According to r2SCAN on HSE06 geometries, Ni on Ti's site in anatase TiO2 (space group I41/amd) (charge -1, spin 1/2, about D2d symmetry, nucleus: Ti with 6 O at 1.85 to 1.99 Å, 3.75 Å from the atom with the most spin, mean of 4 alike) (remark: not checked against measurements) has a quadrupole coupling eQVzz/h of ⁴⁷Ti of -13.5 MHz.